Within r2SCAN+rVV10, MgPd5Ag4 (101) [P4/mmm, tetragonal] (6.2 Å slab) is found to have a work function of 4.45 eV.

SrRhCoO6 [P312, trigonal] was studied in DFT-r2SCAN, where its lattice constant a equals 5.006 Å and its lattice parameter c equals 5.387 Å.

A sheet of SiSSe [P21/c] (3 layers) was studied in LAK, where its ionisation energy equals 6.52 eV.

Sr3ReO6 [I4/m, tetragonal] was studied in DFT-r2SCAN, where its total magnetic moment per atom equals 0.10 μB per atom.